detailed balance with unit sticking on r2SCAN+rVV10//rev-vdW-DF2 predicts that MoO3 on Mo(111) (remark: the same calculation in rev-vdW-DF2 missed its lab check on binding energies) has a log10 k_des (s⁻¹) at 200 °C of -70.0, a log10 k_des (s⁻¹) at 300 °C of -54.6 and a log10 k_des (s⁻¹) at 400 °C of -43.8.